Computed values

When one He atom in non-crystalline As₂Se₃ is calculated with PBE0-D3(BJ) on r2SCAN+rVV10 geometries (remark: not checked against measurements; a learned potential made the glass), the solution energy at the lowest site (from the free gas, negative if bound, median over 5 cells) is 0.00 eV.